compound & theory & remark & result \\
\hline
Pb2O3 (100) deposited on GaAs (110) & r2SCAN+rVV10 & - & ideal work of separation 1.08 J/m²; shortest film–substrate distance 1.75 angstrom; interfacial dipole energy 0.17 eV \\
Ba2ZnO3 (001) deposited on SrTiO3 (100) & r2SCAN+rVV10 & - & ideal work of separation 2.40 J/m²; shortest film–substrate distance 1.84 angstrom; interfacial dipole energy -2.35 eV \\
Cs2HgO2 (110) deposited on GaAs (110) & r2SCAN+rVV10 & - & ideal work of separation 0.52 J/m²; shortest film–substrate distance 1.85 angstrom; interfacial dipole energy -1.88 eV \\
BaMg2As2 (0001) deposited on MnPS3 (001) & r2SCAN+rVV10 & - & ideal work of separation 0.29 J/m²; shortest film–substrate distance 2.88 angstrom; interfacial dipole energy 0.03 eV \\
Si2N2O (010) deposited on SrMg2Bi2 (10-11) & r2SCAN+rVV10 & - & ideal work of separation 1.62 J/m²; shortest film–substrate distance 2.05 angstrom; interfacial dipole energy 1.15 eV \\
F-43m BP(110) on Pnma CaTiO3(001) & r2SCAN+rVV10 & - & ideal work of separation 1.44 J/m²; shortest film–substrate distance 1.47 angstrom; interfacial dipole energy 2.05 eV \\
Cmcm YSi(001) on P63mc CdS(10-10) & r2SCAN+rVV10 & this method failed a lab check: work of separation & ideal work of separation 1.09 J/m² \\
NaMgF3 (010) deposited on Mg2Ge (111) & r2SCAN+rVV10 & - & ideal work of separation 0.81 J/m²; shortest film–substrate distance 2.00 angstrom; interfacial dipole energy -1.66 eV \\
CaF2 (110) deposited on V2MoO8 (010) & r2SCAN+rVV10 & - & ideal work of separation 1.11 J/m²; shortest film–substrate distance 1.98 angstrom; interfacial dipole energy -1.50 eV \\
RbPrSe2 (10-14) deposited on RuSb2 (110) & r2SCAN+rVV10 & - & ideal work of separation 0.46 J/m²; shortest film–substrate distance 2.70 angstrom; interfacial dipole energy -1.14 eV \\
Be (0001) on Mo-ended rhombohedral MoB2-type MoB2 (0001) & r2SCAN+rVV10 & - & ideal work of separation 4.46 J/m²; W_adh (upper limit 2 × metal surface energy) 3.99 J/m²; contact angle θ 0 °; interface distance d_int 1.91 angstrom \\
CeO2 (110) deposited on ZnSiAs2 (110) & r2SCAN+rVV10 & - & ideal work of separation 1.68 J/m²; shortest film–substrate distance 1.64 angstrom; interfacial dipole energy -1.96 eV \\